formula & system & functional & product Si-H bond length (new bond) [Å] \\
\hline
slab of Si(111) whose top-layer atoms are each capped with one H & etch step (*Si)GeH2(OH) + HCl(g) → *SiH + GeH2Cl(OH)(g) (HCl breaking the last Ge-Si back bond), 1.15 nm² cell & r2SCAN+rVV10 & 1.49 \\